Simulation summary

We ran rev-vdW-DF2 on Hf<sub>5</sub>Si<sub>3</sub> (P6<sub>3</sub>/mcm) (remark: not checked against measurements) and found that its Gibbs free energy of formation at 200 °C (harmonic approximation) is -0.714 eV per atom, its Gibbs free energy of formation at 300 °C (harmonic approximation) is -0.711 eV per atom and its Gibbs free energy of formation at 400 °C (harmonic approximation) is -0.709 eV per atom.

We ran transition-state theory on r²SCAN+rVV10 on the reaction O-H* + Ru(tmm)(CO)3 → O-Ru(CO)3(tmm·H)* (Ru(tmm)(CO)3 = tricarbonyl(trimethylenemethane)ruthenium) at a full inhibitor layer of bis(dimethylamino)dimethylsilane (bound by SiMe2(NMe2)2 + H* → SiC4H12N* + C2H7N; 2.0 per nm²) on amorphous TiO<sub>2</sub> surface with an OH density of 4.1 nm⁻² (10 Pa gas pressure, 1.46 nm² cell) (remark: not checked against measurements; an unconfirmed saddle; one patch of a glass that a learned potential made; with estimated vibrations) and found that its Arrhenius activation energy referenced to the adsorbed state at 250 °C is 1.41 eV, its log₁₀ of the Arrhenius prefactor for the surface reaction starting from the adsorbed state, in s⁻¹, at 250 °C is 12.5, its base-10 logarithm of the unimolecular rate constant from the adsorbed state in s⁻¹ at 250 °C is -1.1, its log10 of the reverse rate constant in s⁻¹ at 250 °C is 2.4 and its log10 of forward reaction events per site per second at 250 °C, disregarding the reverse reaction is -9.6.

When a Ga atom (bonded to 5 O at 1.85 to 2.09 Å) in amorphous Ga-Zn oxide (Ga:Zn = 5:1) (defect-free, quenched sample 2) is calculated with LAK on r²SCAN geometries (remark: such values missed their lab check; a learned potential made the glass), the ⁷¹Ga NMR quadrupolar coupling parameter C_Q is -23.8 MHz.

When gaseous Ir(MeCp) (name: (methylcyclopentadienyl)iridium) is calculated with ωB97X-D3(BJ), the Ir Hirshfeld charge is 0.03 e, the total Hirshfeld charge of the CH₃C₅H₄ fragment is -0.03 e, the Hirshfeld N<sub>α</sub> − N<sub>β</sub> for the Ir atom is 1.61 and the spin population on the MeCp fragment from Hirshfeld analysis is 0.39.